r2SCAN on HSE06 geometries gives a Ge_{Al}-N_{O} pair in sapphire (alumina) (charge +1, spin 1/2, about C1 symmetry, nucleus: O with 3 Al at 1.89 to 2.01 Å and 1 Ge at 1.96 Å, 2.69 Å from the atom with the most spin) (remark: in a test radical the isotropic part was over 25% off the all-electron value) a ¹⁷O hyperfine coupling (Axx + Ayy + Azz)/3 of -3.31 MHz and a uniaxial hyperfine constant b of the oxygen-17 nucleus (A∥ = a + 2b) of -4.13 MHz. r2SCAN (VASP) predicts that the H interstitial at the (4,4) quadruple Shockley stacking fault on the (0001) plane of silicon carbide (space group P6_3mc, hexagonal) (4H polytype, Zhdanov numbers counted towards the Si face, charge +1) (remark: not checked against measurements; a relaxation didn't converge; uncertain by about 0.01 eV from the potential step across the fault) has a segregation energy at the lowest site near the fault centre, negative if bound, from the lower-energy side of the polar fault of 0.074 eV.